{"compound": "MnFe(010) surface", "space_group": "Pmmn", "method": "DFT (r2SCAN)", "vacuum work function [eV]": 4.12}
{"compound": "Zr6MnRu3Al2O2", "space_group": "R-3m", "system": "double counting: fixed, bands: pbesol, kelvin: 600", "method": "PBEsol+DMFT at 600 K with a fixed double counting, paramagnetic", "DMFT gap in the paramagnetic phase [eV]": 0.0, "DMFT mass enhancement": 1.38, "Sommerfeld coefficient γ per formula unit from DMFT [mJ/(mol K²)]": 33.6, "maximum single-axis long-lived local moment of the paramagnetic phase from DMFT [μB]": 1.19, "highest DMFT-calculated instantaneous local moment along the quantization axis [μB]": 2.39}